DFT results

| Crystal | Symmetry | Case | Theory | Remark | Result |
|---|---|---|---|---|---|
| Ga6AlAs4Sb3 | Cm, no. 8 | V_{Ga}^{0} center (site 6 of 6), 42-atom supercell, referenced to the pure elements | DFT-HSE06 | doubtful: it includes the strain energy of another functional's geometry | formation energy 3.24 eV |
| Sc3RhCo2 | P4/mmm, no. 123 | - | PBEsol+DMFT | - | calculated electronic band gap 0.00 eV |
| MoWO3 | R3c, no. 161 | - | DFT-HSE06 | doubtful: it includes the strain energy of another functional's geometry | ΔHf -1.62 eV atom⁻¹ |
| Cd4HgS3Se2(010) slab | R3m, no. 160 | thickness t = 4.2 Å | vdW-DF2 | - | conduction band minimum below the vacuum level 3.93 eV |
| Ba2Cu2Cd2S5(100) slab | C2/m, no. 12 | thickness t = 6.6 Å | MACE-MPA-0 (machine-learned potential) | - | specific surface energy 0.46 J m⁻² |
| AcGaF6 | R-3m | (11-20) surface, 7.1 Å film | HISS | - | conduction band minimum below the vacuum level 2.08 eV |
| Ru5Ir4 | I4/mmm | (100) surface, 8.0 Å film | DFT-r2SCAN | - | mean nearest-neighbor separation 2.566 angstrom; vertical distance between the film's topmost and bottommost nuclei 6.531 angstrom; shortest interatomic distance 2.522 angstrom |
| Y5Zn2Bi | I4/mcm, no. 140 | Zn_{Y}^{0} center (14-fold site), periodic cell with 32 atoms | DFT-r2SCAN | - | average outward displacement of the defect's nearest neighbors -0.042 angstrom; largest displacement of a host atom 0.124 angstrom |
| AgInTeSe | I2_12_12_1, no. 24 | - | DFT (LDA) | - | compression modulus 56 GPa |
| BaLaNO(100) slab | Pca2_1, no. 29 | thickness t = 11.1 Å | DFT-HSE06 | - | calculated Eg^dir 1.397 eV |
| CoCu3Al6(11-20) slab | P3m1, no. 156 | thickness t = 4.1 Å | WC | - | near-Fermi-level density of states (DOS, window half-width ≈ 0.2 eV) 0.540 states/eV per atom |
| SmCo2B2 | I4/mmm, no. 139 | - | mBEEF | - | calculated electronic band gap 0.00 eV |
| MgZnS2 | P3m1 | (11-20) surface, 7.8 Å film | DFT-HSE06 | - | ionization energy 7.02 eV |
| Sc2GeN(11-20) slab | P6_3/mmc, no. 194 | thickness t = 8.0 Å | DFT (LDA) | - | workfunction 2.64 eV |
| Ca2RuZn3 | R-3m | Na substituting for Ca, 1 in 8 | optB86b-vdW | doubtful: it includes the strain energy of another functional's geometry | substitution energy 0.77 eV |
| LaInOSe2(100) slab | P4/nmm, no. 129 | thickness t = 4.1 Å | PBEsol+D3(BJ) | - | specific surface energy 0.76 J m⁻² |
| InAl3P2As2 | Amm2 | neutral As vacancy (next to 4 Al), 32-atom cell, from the pure elements | PET-OMat-S (machine-learned potential) | - | formation energy 3.99 eV |
| HfZrCSb | P-3m1 | (11-20) surface, 5.1 Å film | DFT-r2SCAN | - | workfunction 3.90 eV |
| Mg2AuZn3 | R-3m | Pb substituting for Mg, 25% Pb | r2SCAN+SOC | - | near-Fermi-level density of states (DOS, window half-width ≈ 0.4 eV) 0.281 states/eV per atom |
| CaCo2Sn2 | I4/mmm, no. 139 | - | PET-OMat-S (machine-learned potential) | - | elastic stiffness constant C44 25.66 GPa; polycrystalline Poisson's ratio ν (Hill average) 0.329; polycrystalline longitudinal sound velocity 4.136 km/s; vt (polycrystal) 2.088 km/s; elastic Debye temperature θD 255.3 K |
| Cd4ZnTe5(100) slab | I-4, no. 82 | thickness t = 10.1 Å | r2SCAN+D4 | - | ionization energy 5.32 eV |
| Ga4Se3S | C2/m | sheet, 1 layer | r2SCAN-L | - | average electron effective mass 0.25 m₀ |
| Hf4TaNb3N8 | Pm, no. 6 | V_{Hf}^{0} center (site 2 of 4), periodic cell with 32 atoms | DFT-PBEsol | - | near-Fermi-level density of states (DOS, window half-width ≈ 0.4 eV) 0.342 states/eV per atom |
| FeCo6Ga5(010) slab | Cmmm, no. 65 | thickness t = 12.1 Å | DFT-PBEsol | - | mean nearest-neighbor separation 2.404 angstrom; vertical distance between the film's topmost and bottommost nuclei 10.45 angstrom; shortest interatomic distance 2.341 angstrom |
| Y2BiO2 | I4/mmm, no. 139 | Hf_{Y} center, 25% Hf doping | HISS | doubtful: the average over energy may be far from the value at the Fermi level itself, and can even change the other way | near-Fermi-level density of states (DOS, window half-width ≈ 0.4 eV) 0.142 states/eV per atom |
| Ca3ZnAl3Sn2 | P31m | neutral Zn interstitial, 27-atom cell, from the pure elements | PET-OMat-S (machine-learned potential) | - | formation energy 1.23 eV |
| TaSn3S6Se2 | - | V_{Sn}^{0} center (next to 6 S) in a sheet, periodic cell with 36 atoms | DFT-HSE06 | - | near-Fermi-level density of states (DOS, window half-width ≈ 0.4 eV) 0.207 states/eV per atom |
| AgInTe2 | I-42d | Fe substituting for In, 1 in 10 | mBEEF | - | net magnetic moment of the simulation cell (spin only) 5.001 μB; largest atomic spin magnetic moment 3.575 μB |
| SrBi2O6 | P-31m, no. 162 | Hf_{Bi} center, 1-in-6 replacement | PBEsol+SOC | - | net magnetic moment of the simulation cell (spin only) 0.997 μB; largest atomic spin magnetic moment 0.096 μB; maximum magnitude of the site-projected orbital moment 0.002 μB |
| La5As4Sb | Immm, no. 71 | - | DFT (LDA) | - | near-Fermi-level density of states (DOS, window half-width ≈ 0.4 eV) 0.198 states/eV per atom |
| RbLiCl2(100) slab | Cmcm, no. 63 | thickness t = 8.2 Å | HSEsol | - | ionization energy 7.37 eV |
| Mg2Cu5Ga4 | Fmmm, no. 69 | Cu_{Mg}^{0} center, 33-atom supercell, referenced to the pure elements | DFT (LDA) | doubtful: it includes the strain energy of another functional's geometry | formation energy 1.11 eV |